capture of a free electron by vapor-phase NbO(NH2)3 with dissociation to NbO(NH2)2⁻ + NH2 by CCSD(T)//ωB97X-D3(BJ) (remark: not checked against measurements; some of this molecule's thresholds have a large triples correction; a structure keeps a stray imaginary mode) => thermochemical threshold energy at 0 K 3.27 eV
diamond cubic Si, As substitutional complexed with Cl in an interstitial position (As_Si–Cl_i), lowest-energy configuration for each charge state by DD-r2SCAN (remark: the pair may not be bound) => relaxation volume (charge +2, Fermi level at the valence band top) 23.4 Å³, relaxation volume (charge +2, Fermi level at the conduction band bottom) 18.0 Å³, slope of the formation energy with tensile biaxial strain in the (001) plane (charge +2, Fermi level at the valence band top, minimum over orientations) -184 meV/%, slope of the formation energy with tensile biaxial strain in the (001) plane (charge +2, Fermi level at the valence band top, maximum over orientations) -182 meV/%, slope of the formation energy with tensile strain under uniaxial stress along [110] (charge +2, Fermi level at the valence band top, minimum over orientations) -166 meV/%, slope of the formation energy with tensile strain under uniaxial stress along [110] (charge +2, Fermi level at the valence band top, maximum over orientations) -4 meV/%
isolated neutral Sc–Se atom pair, lowest state found, referenced to the free atoms by scalar-relativistic MP2 (remark: not checked against measurements) => interaction energy (0.6 Å apart) 703.6 eV, interaction energy (0.7 Å apart) 430.5 eV, interaction energy (0.8 Å apart) 276.5 eV, interaction energy (0.9 Å apart) 179.7 eV, interaction energy (1 Å apart) 116.3 eV, interaction energy (1.1 Å apart) 75.08 eV
Ru(0001) with a quarter monolayer of atomic oxygen adsorbed at hcp hollows in a (2×2) arrangement, surface O atom (bonded to 3 Ru, and to Ga of the adsorbate; level with the adsorbate-free surface's top heavy atom) beside intact adsorbed GaMe3, adsorbed at an areal density of 0.99/nm² by RPBE ΔSCF on r2SCAN+rVV10 geometries (remark: its lab check passed, but had no case like this; at best metastable, as a reacted form is lower) => core-level O 1s binding energy (from the Fermi level, calibrated to one measured line) 530.46 eV
zincblende GaP, gallium–phosphorus divacancy (VGa–VP), charge +2, spin 1, about Cs symmetry, nucleus: Ga with 4 P at 2.35 to 2.37 Å, 4.43 Å from the atom with the most spin, mean of 2 alike by HSE06 hybrid DFT (remark: the isotropic part lacks core polarization) => isotropic ⁶⁹Ga hyperfine coupling a -21.8 MHz, axial ⁶⁹Ga hyperfine coupling b (A∥ = a + 2b) 0.81 MHz
amorphous indium gallium zinc oxide with an atomic ratio of In:Ga:Zn = 4:2:3, In atom (bonded to 5 O at 2.03 to 2.22 Å), defect-free quenched configuration #5 by r2SCAN with semicore states (remark: such values missed their lab check, which had only other elements; a learned potential made the glass) => quadrupole coupling C_Q of ¹¹⁵In 336 MHz
gaseous BCl2(OiPr), name: dichloro(isopropoxy)borane by ωB97M-V//ωB97X-D3(BJ) => O 2p share of the orbital emptied by vertical ionization 37 %, Cl 3p share of the orbital emptied by vertical ionization 32 %, C 2p share of the orbital emptied by vertical ionization 22 %, H 1s share of the orbital emptied by vertical ionization 6 %, root-mean-square radius of the orbital emptied by vertical ionization 2.1 Å
gas-phase reaction WOF → WF + O by r2SCAN+rVV10//PBE0-D3(BJ) (remark: not checked against measurements) => reaction enthalpy at 298 K 751.3 kJ/mol
single Zn adatom on a free-standing pristine 1H-MoS2 monolayer, at the top of the penetration barrier by r2SCAN+rVV10 => distance from the sheet's mid-plane 0.36 Å, Bader charge of Zn 0.61 e, Hirshfeld moment of Zn 0.00 μB, net spin moment 0 μB, shortest Zn-S distance 2.19 Å, shortest Zn-Mo distance 2.43 Å
one Ti atom on free-standing pristine monolayer MoS2 in the 1H phase, under 6% biaxial tension by rev-vdW-DF2 on r2SCAN+rVV10 geometries (remark: the same calculation in r2SCAN+rVV10 missed its lab check; may not be converged; the highest hop lies on one face, not in the crossing) => energy relative to the free atom (at the transition state for passing through) -2.79 eV
C2H6 adsorbed on Al/Sc-terminated Al3Sc(111) by r2SCAN+rVV10//rev-vdW-DF2 (remark: the same calculation in rev-vdW-DF2 missed its lab check on binding energies) => harmonic free energy of adsorption at 10 Pa (200 °C) 0.68 eV, harmonic free energy of adsorption at 10 Pa (300 °C) 0.88 eV, harmonic free energy of adsorption at 10 Pa (400 °C) 1.07 eV
clean RuAl(110) surface after uptake of 12.0 I atoms/nm², removal of one surface atom as RuI4(g), cell area 1.00 nm² by RPBE//r2SCAN+rVV10 (remark: not checked against measurements; a rebuilt layer, which a real surface needn't reach; an upper bound; r2SCAN+rVV10's magnetism here may be an artefact) => removal energy (at the easiest site found, with any ligands taken from the surface) 0.39 eV
Co4/Co(0001), putative global minimum, unreacted with the surface by r2SCAN+rVV10 (remark: this method missed its lab check; the reference is hcp Co, though this method puts fcc lower) => energy per atom relative to the bulk metal 0.68 eV
MoO(OH)Cl2 adsorbed on Si-terminated Mo5Si3(110) by rev-vdW-DF2 (remark: this method missed its lab check; a bond is so stretched that an adsorbate may be little more than its pieces; some starts fell apart, so it may be short-lived) => formation energy (against Mo(s), HCl(g), H2O(g) and H2(g)) -3.85 eV
polar Pca2₁ phase of Hf0.5Zr0.5O2 with 6.25 cat.% Ge, in-plane cell vectors of the polar phase's (111) plane scaled by 0% biaxial strain, own orientation of lowest energy, one special quasi-random Hf15Zr15Ge2O64 cell by DFT (PBEsol) (remark: not checked against measurements) => shortest edge of the pseudocubic cell 5.006 Å, middle edge of the pseudocubic cell 5.038 Å, longest edge of the pseudocubic cell 5.274 Å
tetragonal (P42/nmc) HfO2 with La on 6.25% of the cation sites and Ta on 6.25% of the cation sites, stress-free, one quasi-random Hf28La2Ta2O64 cell by r2SCAN+rVV10 (remark: this method missed its lab check; the tetragonal cell is distorted, and is tetragonal only on average) => mean static permittivity (at fixed strain) 34.8, lowest principal static permittivity (at fixed strain) 20.5, middle principal static permittivity (at fixed strain) 39.2, highest principal static permittivity (at fixed strain) 44.7